Calculated properties

Calculations on monoclinic ordered CaAl0.5Ga0.5NbO5 [C2] with r2SCAN+D3(BJ) yield a ⟨ε∞⟩ of 4.066 and an orientationally averaged refractive index in the long-wavelength limit of 2.016.
Calculations on monoclinic HfSe4Sn [C2/m] with OFR2 yield a D(E) averaged from about 0.2 eV below to about 0.2 eV above EF of 0.218 states/eV per atom.
With GW (G0W0@HSE06), we obtain for double perovskite barium indium tantalate a calculated band gap of 6.44 eV.
Calculations on trigonal ordered AlAs0.75Sb0.25 [P3m1] (in the unit cell of Ga4As3Sb) with DFT (PBEsol) yield a lowest Γ-point phonon frequency excluding acoustic modes (imaginary reported as negative) of 43.60 cm^-1.
Calculations on orthorhombic Br2Cl2Li2Mg [Cmmm] with DFT (r2SCAN) yield a calculated band gap of 5.86 eV.
With DFT (r2SCAN), we obtain for ZrTi2Ru [P4mm] a calculated band gap of 0.00 eV.
With DFT (r2SCAN), we obtain for L12 Cu3Pt (under 3 GPa) (remark: doubtful) an average vF of 5.970 10⁵ m/s.
Calculations on tetragonal AgBaIn2Zn [I4mm] with DFT (PBEsol) yield a D(E) averaged from about 0.2 eV below to about 0.2 eV above EF of 0.532 states/eV per atom.